formula; symmetry; case; experimental value; theory; remark; result
MgAu2Ga; P63/mmc; +1.5% biaxial strain in the (11-20) plane; -; AM05; -; near-Fermi-level density of states (DOS, window half-width ≈ 0.2 eV) 0.215 states/eV per atom
tetragonal B2Al3N4P; I-4m2, #119; -; -; r2SCAN meta-GGA; -; average volume per atom 10 Å3/atom
orthorhombic ScTa5; Cmmm, #65; at 1 GPa; -; DFT (PBEsol); -; "near-Fermi-level density of states (DOS, window half-width ≈ 0.2 eV) 1.337 states/eV per atom; Voigt–Reuss–Hill shear modulus 48.49 GPa; modulus of elasticity (Hill average) 132.6 GPa; enthalpy difference with respect to the Cm structure -100.8 meV/atom; Hill-averaged Poisson ratio 0.368; vL (polycrystal) 3.997 km s⁻¹"
rhombohedral MgHgBe2Te4; R3m, #160; -; -; MACE-MPA-0+D3(BJ) (machine-learned potential); -; ΔHf -0.3 eV atom⁻¹
monoclinic In8Al2As8BiSb; Pm, #6; -; -; r2SCAN meta-GGA; -; "cell parameter a 7.516 Å; lattice constant b 4.354 Å; unit-cell edge length c 17.87 Å; density 5.455 g/cc; average nearest-neighbor distance ⟨dNN⟩ 2.609 Å; cell angle beta (conventional cell) 97.97 degrees"
trigonal SiSe2; P-3m1, #164; +1.5% biaxial strain in the (0001) plane; unstrained SiSe2 (phase not stated): band gap = 2.4 eV; M06-SX; -; theoretical band gap 1.4 eV
orthorhombic LiAlSe2; Aem2, #39; -; -; HSE06 hybrid DFT; -; average volume per atom 23 Å3/atom
monoclinic PdGeS3; C2/m, #12; -; -; SCAN; -; theoretical min. direct gap 1.737 eV
trigonal Rh3Zn2Sb; P-3m1, #164; -; -; PBEsol+SOC; -; near-Fermi-level density of states (DOS, window half-width ≈ 0.2 eV) 0.576 states/eV per atom
tetragonal BaLaMn2S5; P4/mmm, #123; +1.5% biaxial strain in the (001) plane, other dimensions held; -; HSE06 hybrid DFT; -; theoretical band gap 0.0 eV
rhombohedral Mn2Fe3Pt3; R-3m, #166; -; -; DFT (PBEsol); not the ground state; "near-Fermi-level density of states (DOS, window half-width ≈ 0.2 eV) 1.011 states/eV per atom; spin polarization ratio near the Fermi energy -1.82 %; largest local spin magnetic moment μ_spin 3.260 μ_B"
cubic C4H12Br4FeAs; F-43m, #216; +4.5% shear strain between [001] and [110]; -; MACE-MPA-0+D3(BJ) (machine-learned potential); -; "E_strain 0.608 meV/atom; shear stress 0.264 GPa"
orthorhombic BeCu2PbTe4; Ama2, #40; -; -; DFT (PBEsol); -; "near-Fermi-level density of states (DOS, window half-width ≈ 0.4 eV) 0.388 states/eV per atom; total energy with respect to the I-4-ordered phase 8.872 meV/atom"
hexagonal CaPtO3; P63mc, #186; -; -; evGW0@r2SCAN; -; theoretical min. direct gap 4.442 eV
rhombohedral CdSc2SnO6; R3, #146; +1% uniaxial strain along [0001]; -; AM05; -; theoretical min. direct gap 2.673 eV
tetragonal HfTiNbSn; P4mm, #99; +1.6% biaxial strain in the (001) plane, other dimensions held; -; r2SCAN meta-GGA; -; "average nearest-neighbor distance ⟨dNN⟩ 2.939 Å; minimum first-shell coordination distance d_min of Sn 2.981 Å; longest center-to-vertex distance in the Sn coordination polyhedron 3.571 Å"
PdF3; R-3c; +3.6% biaxial strain in the (10-10) plane; unstrained PdF3 (D0_12, R-3c): c = 14.24 Å; r2SCAN meta-GGA; doubtful; unit-cell edge length c 14.74 Å
tetragonal Ba2AsVN4; P4mm, #99; -; -; r2SCAN meta-GGA; -; average volume per atom 16 Å3/atom
GaAl5P5N; P3m1; -; -; DFT (PBEsol); -; electron effective mass 0.26 m_0
rhombohedral Sc3Ag3CrSe8; R-3m, #166; -; -; r2SCAN meta-GGA; -; average volume per atom 23 Å3/atom
C5H10N10O2; P-1; at 1 GPa; -; DFT-LDA; doubtful; electron effective mass 5.47 m_0
tetragonal GaBSi4Sb2; I-4, #82; -; -; r2SCAN meta-GGA; -; theoretical band gap 0.0 eV
monoclinic Tl2CdTe2; P21/m, #11; -; -; PET-OMat-S (machine-learned potential); -; ΔHf -0.3 eV atom⁻¹
tetragonal HfTiO4; P-4m2, #115; on the lattice of HfSnO4; HfTiO4 (orthorhombic, Pbcn): optical gap = 3.42 eV (film, as deposited, indirect allowed transition, XPS Hf:Ti 0.48:0.52, optical absorption); GW (G₀W₀@PBE); -; theoretical band gap 3.7 eV